{"compound": "oxygen interstitial near the heterointerface of an amorphous La2O3 film on amorphous SiO2", "system": "3.3 Å from interface 1 in a-La2O3, coordinated by 3 La and 1 O in the 0 charge state and by 4 La in the -2 charge state", "method": "HISS", "remark": "one site in one model; a metastable level in HSE06; the defect moves or rebonds away from this site; the same calculation in HSE06 missed its lab check", "transition level above valence band of amorphous La2O3 (0/-1) [eV]": 2.75}
{"compound": "bare TiN(100)", "system": "surface Ti atom (bonded to 5 N, and to N of the adsorbate; level with the adsorbate-free surface's top heavy atom; one of 2 alike) beside the adsorbed product of the step SiH(NMe2)3 → SiH(NMe2)2* + NMe2*, coverage 0.86 per nm²", "method": "r2SCAN on r2SCAN+rVV10 geometries", "remark": "the program warned about the relaxation's electronic state; the product may have lower forms", "Bader charge of Ti (ground state) [e]": 1.90, "Bader charge of Ti (with the core hole, counting its charge) [e]": 1.52, "range of the initial-state Ti 2p3/2 shifts over the like atoms (highest less lowest) [eV]": 0.12}
{"compound": "H diffusion along the coincidence interface between Rh (111) and the N-terminated (0001) face of WC-type TaN", "system": "16:13 coincidence cell, rotation angle 13.9°, TaN strained by 1.5% and 1.5%", "method": "r²SCAN", "remark": "this method missed its lab check; an idealized interface", "segregation energy from its most stable site in bulk Rh (negative if bound) [eV]": -0.19}
{"compound": "gas-phase DEA channel MgCl(NiPr2) + e⁻ → MgCl⁻ + NiPr2", "method": "PBE0-D3(BJ)//ωB97X-D3(BJ)", "remark": "not checked against measurements", "thermochemical threshold energy at 0 K [eV]": 1.38}